## Ga2Ni3Ba [P6/mmm]
GGA-PBEsol results
bulk resistivity at room temperature: 18.0 uOhm cm

## RuMgO4 [Pnc2], under biaxial strain of +0.8% in the (001) plane
GGA-PBEsol results
near-Fermi-level density of states (DOS, window half-width ≈ 0.4 eV): 0.624 states/eV per atom
strain-induced change in total energy: 0.986 meV atom⁻¹
average in-plane stress (tensile positive): 1.833 GPa

## CaCuIn2 [Cmcm], at 1 GPa
r²SCAN results
longest In bond length in the first coordination shell: 3.476 Å
volume strain ε_V: -1.679 %

## SnSrO3 [Cmcm], -0.8% uniaxial strain parallel to [100]
GGA-PBEsol results
lowest optical-branch frequency at the BZ center (negative for an imaginary mode): 89.25 cm-1
⟨ε_∞⟩: 4.349
polarization-averaged long-wavelength refractive index: 2.086

## Ga4In2NP4As [P1], under biaxial strain of -1% in the (100) plane
PET-OMAD-S+D3(BJ) (machine-learned potential) results
strain-induced change in total energy: 1.722 meV atom⁻¹
average in-plane stress (tensile positive): -1.407 GPa

## ordered Mg0.25Hg0.75S0.5Se0.5 [R3m]
GGA-PBEsol results
Hill shear modulus: 14.91 GPa
Hill-averaged Young's modulus: 40.94 GPa
C11: 79.52 GPa
C12: 43.95 GPa
C13: 38.62 GPa
C33: 83.27 GPa

## OsK2O2Br3Cl [Fmm2]
HSE results
highest zone-center phonon frequency of the computed cell: 1005 cm-1

## Al3B3As4Sb2 [P3m1], under biaxial strain of -0.75% in the (0001) plane
GGA-PBEsol results
lowest optical-branch frequency at the BZ center (negative for an imaginary mode): 36.77 cm-1